DFT results

Sr2BaCa3N2Sb2 in Fmmm by PBEsol -> transverse acoustic velocity vT in polycrystalline form 3.051 km/s, Debye characteristic temperature from elastic data 340.2 K
GeMg3Si in #26 by PET-OMAD-S (machine-learned potential) -> transverse acoustic velocity vT in polycrystalline form 2.903 km/s, Debye characteristic temperature from elastic data 359.8 K
Mg2CdHgSe4 in Cm by PBEsol -> transverse acoustic velocity vT in polycrystalline form 1.689 km/s, Debye characteristic temperature from elastic data 188.2 K
GaRu8Si3V4 in #47 by MACE-MPA-0 (machine-learned potential) -> transverse acoustic velocity vT in polycrystalline form 3.541 km/s, Debye characteristic temperature from elastic data 499.2 K
Ir4Nb3V in #139 by PET-OMAD-S (machine-learned potential) -> transverse acoustic velocity vT in polycrystalline form 2.573 km/s, Debye characteristic temperature from elastic data 347.8 K
CoNiSi2Zr2 in #26 by PET-OMat-S (machine-learned potential) -> transverse acoustic velocity vT in polycrystalline form 3.606 km/s, Debye characteristic temperature from elastic data 484.9 K
Al8CoCu4Rh3 in #44 by PET-OMat-S (machine-learned potential) -> transverse acoustic velocity vT in polycrystalline form 3.486 km/s, Debye characteristic temperature from elastic data 487.8 K
Cu4Hg2S3Si2Te5 in #1 by PET-MAD-S 1.6+D3(BJ) (machine-learned potential) -> transverse acoustic velocity vT in polycrystalline form 1.788 km/s, Debye characteristic temperature from elastic data 206.4 K
Ca4CdAu3Zn8 in Cm by MACE-MPA-0 (machine-learned potential) -> transverse acoustic velocity vT in polycrystalline form 1.817 km/s, Debye characteristic temperature from elastic data 221.4 K
Co3Ir3Rh3Ta2V in #2 by r2SCAN -> transverse acoustic velocity vT in polycrystalline form 3.389 km/s, Debye characteristic temperature from elastic data 471.8 K
magnesium pyrovanadate (Mg2V2O7) in #12 by PBEsol -> transverse acoustic velocity vT in polycrystalline form 3.626 km/s, Debye characteristic temperature from elastic data 528.0 K
CoNi3Pt in #160 by PBEsol -> transverse acoustic velocity vT in polycrystalline form 3.000 km/s, Debye characteristic temperature from elastic data 440.2 K
AlInSc4Si4 in #83 by r2SCAN -> transverse acoustic velocity vT in polycrystalline form 4.121 km/s, Debye characteristic temperature from elastic data 518.1 K
Cd2CsLi2RbTe4 in #21 by r2SCAN -> transverse acoustic velocity vT in polycrystalline form 1.535 km/s, Debye characteristic temperature from elastic data 157.3 K
Ni9TiYZr in #160 by SevenNet-l3i5 (machine-learned potential) -> transverse acoustic velocity vT in polycrystalline form 2.744 km/s, Debye characteristic temperature from elastic data 387.1 K
MnPbSnZr6 in #174 by PET-OMat-S (machine-learned potential) -> transverse acoustic velocity vT in polycrystalline form 2.476 km/s, Debye characteristic temperature from elastic data 294.1 K